Simulation summary

We ran rMS-RPBEl on Sc₂IrPd₃Si₄ [P4̄m2] and found that its near-Fermi-level density of states (DOS, window half-width ≈ 0.4 eV) is 0.401 states/eV per atom.